Computed values

compound & symmetry & case & functional & remark & isotropic ¹⁷⁵Lu hyperfine coupling a [MHz] & anisotropic ¹⁷⁵Lu hyperfine constant b (A∥ = a + 2b) [MHz] \\
\hline
monoclinic HfO$_2$ & P2$_1$/c & lutetium replacing hafnium, charge 0, spin 1/2, about C1 symmetry, nucleus: Lu with 7 O at 2.14 to 2.33 Å, part of the defect, 2.25 Å from the atom with the most spin & r2SCAN on HSE06 geometries & a lower, rearranged state exists; the isotropic part lacks core polarization & -21.4 & 2.13 \\